Calculated properties

r2SCAN gives ZrPtSi [Pnma] a Δa/a0 in percent at a ΔV/V0 of 1% of 0.36, a percent change in lattice parameter b per 1% change in volume of 0.35 and a % change in c per 1% change in cell volume of 0.29.
PBEsol + SOC predicts that SrAu3In3 [Pmmn, no. 59] has a free-carrier plasma frequency of 4.4 eV, a r.m.s. band velocity at the Fermi level of 0.68 ×10⁶ m/s, a density of states at the Fermi level for both spins of 0.36 per eV per atom, an electron-phonon interaction constant λel-ph of 0.41, a transport EPC parameter of 0.41 and a phonon energy at which the cumulative transport electron-phonon coupling reaches half its total of 6.7 meV.
r²SCAN and PBEsol+U predicts that Ru2O5 [C2/m] has a highest longitudinal-optic (LO) polar mode frequency of 840 1/cm.
r²SCAN + SOC predicts that electrons in Nowotny–Juza LiMgAs has a peak thermoelectric power factor per relaxation time at 300 K of 7.4 ×10¹⁰ W/(m K² s), a peak thermoelectric power factor per relaxation time at 600 K of 20 ×10¹⁰ W/(m K² s) and a peak thermoelectric power factor per relaxation time at 900 K of 37 ×10¹⁰ W/(m K² s).